DFT results

Task: estimate the r2SCAN+rVV10 result for Mo2S3Te (space group Pm, monoclinic) (remark: doubtful: it includes the strain energy of another functional's geometry).
Answer: formation energy -0.8 eV/atom